crystal & space group & case & method & remark & result \\
\hline
Sc3CuAl2 & P4/mmm & (101) surface, 15.3 Å film & WC & - & mean density of states in a window of roughly ±0.2 eV centred on E$_F$ 0.752 states/eV per atom \\
intermetallic VGa$_3$ & I4/mmm & (100) surface, thickness t = 5.5 Å & WC & doubtful: the cell may not be fully relaxed & mean density of states in a window of roughly ±0.2 eV centred on E$_F$ 0.788 states/eV per atom; spin polarization near the Fermi level -8.19 %; maximum atom-resolved spin moment 1.173 μ_B \\
intermetallic W$_2$Cr & I4/mmm & (101) surface, thickness t = 11.6 Å & PBEsol & - & mean density of states in a window of roughly ±0.2 eV centred on E$_F$ 0.764 states/eV per atom \\
intermetallic WNi$_2$ & P6/mmm & - & PBEsol+SOC & - & mean density of states in a window of roughly ±0.2 eV centred on E$_F$ 0.768 states/eV per atom \\
intermetallic Zr$_3$Au$_2$Zn$_4$ & C2/m & - & HSE06 & - & mean density of states in a window of roughly ±0.2 eV centred on E$_F$ 0.551 states/eV per atom \\
intermetallic Li$_8$Pb$_3$ & C2/m & (110) surface, thickness t = 8.1 Å & PBEsol & - & mean density of states in a window of roughly ±0.2 eV centred on E$_F$ 0.445 states/eV per atom \\
AgIn & P21/m & (100) surface, 6.5 Å film & HSE06 & doubtful & mean density of states in a window of roughly ±0.2 eV centred on E$_F$ 0.449 states/eV per atom \\
Mg2RhAu & P4/mmm & (110) surface, 11.4 Å film & HISS+SOC & - & mean density of states in a window of roughly ±0.2 eV centred on E$_F$ 0.278 states/eV per atom \\
intermetallic Fe$_2$CoNi$_3$ & P-3m1 & - & r2SCAN & - & mean density of states in a window of roughly ±0.2 eV centred on E$_F$ 0.886 states/eV per atom; spin polarization near the Fermi level -69.66 %; maximum atom-resolved spin moment 2.773 μ_B \\
intermetallic Hf$_6$ZrTi$_2$ & P6/mmm & - & r2SCAN & - & mean density of states in a window of roughly ±0.2 eV centred on E$_F$ 0.798 states/eV per atom \\
intermetallic VWFe$_2$ & P4/mmm & (110) surface, thickness t = 3.9 Å & LDA & - & mean density of states in a window of roughly ±0.2 eV centred on E$_F$ 1.117 states/eV per atom; spin polarization near the Fermi level -16.86 %; maximum atom-resolved spin moment 0.718 μ_B \\
intermetallic WRu$_2$ & I4$_1$/amd & (001) surface, thickness t = 17.6 Å & MVS & - & mean density of states in a window of roughly ±0.2 eV centred on E$_F$ 0.819 states/eV per atom \\
Nb3MoAl2C2 & P3m1 & (11-20) surface, 4.6 Å film & r2SCAN+SOC & - & mean density of states in a window of roughly ±0.2 eV centred on E$_F$ 0.437 states/eV per atom \\
Fe2Rh6B & Fm-3m & (111) surface, 17.9 Å film & r2SCAN & - & mean density of states in a window of roughly ±0.2 eV centred on E$_F$ 0.715 states/eV per atom; spin polarization near the Fermi level 9.54 %; maximum atom-resolved spin moment 3.571 μ_B \\
ScIrGa2 & Cmcm & (110) surface, 3.8 Å film & rev-vdW-DF2 & doubtful & mean density of states in a window of roughly ±0.2 eV centred on E$_F$ 0.527 states/eV per atom \\
intermetallic Ag$_2$PdSn & P-6m2 & - & PBEsol & - & mean density of states in a window of roughly ±0.2 eV centred on E$_F$ 0.493 states/eV per atom; average electron speed at the Fermi level 6.910 10⁵ m/s; VRH shear modulus G 9.90 GPa; aggregate Young's modulus Y (VRH) 28.74 GPa; C$_{11}$ 126.9 GPa; C$_{12}$ 93.39 GPa \\
PTeY$_2$ & P6$_3$/mmc & (11-20) surface, thickness t = 4.1 Å & HSE06 & - & mean density of states in a window of roughly ±0.2 eV centred on E$_F$ 0.386 states/eV per atom \\
WCr & - & (001) film, about 12 Å thick, with Ta for the outermost W & r2SCAN & - & mean density of states in a window of roughly ±0.2 eV centred on E$_F$ 1.060 states/eV per atom \\
C$_2$HfN$_3$Ti$_4$ & C2/m & (001) surface, thickness t = 19.3 Å & TM & - & mean density of states in a window of roughly ±0.2 eV centred on E$_F$ 0.325 states/eV per atom \\
Ruddlesden-Popper Sr3Fe2O6 & I4/mmm & (101) surface, 11.2 Å film & AM05 & not the ground state & mean density of states in a window of roughly ±0.2 eV centred on E$_F$ 0.396 states/eV per atom; spin polarization near the Fermi level -52.41 %; maximum atom-resolved spin moment 3.791 μ_B \\
Fe4Pd4Ni & I4/mmm & (001) surface, 7.2 Å film & HISS & doubtful: the run may have ended in a false, metastable or unconverged electronic or spin state & mean density of states in a window of roughly ±0.2 eV centred on E$_F$ 0.269 states/eV per atom; spin polarization near the Fermi level -17.09 % \\
La2Sc3 & R-3m & - & HSEsol & - & mean density of states in a window of roughly ±0.2 eV centred on E$_F$ 0.883 states/eV per atom \\
intermetallic ScHfIr$_2$ & P4/mmm & (110) surface, thickness t = 4.4 Å & optB88-vdW & doubtful & mean density of states in a window of roughly ±0.2 eV centred on E$_F$ 0.599 states/eV per atom \\
intermetallic MnFe$_3$PtPd & Pmm2 & (110) surface, thickness t = 8.5 Å & vdW-DF & - & mean density of states in a window of roughly ±0.2 eV centred on E$_F$ 0.941 states/eV per atom; spin polarization near the Fermi level -58.44 %; maximum atom-resolved spin moment 3.913 μ_B \\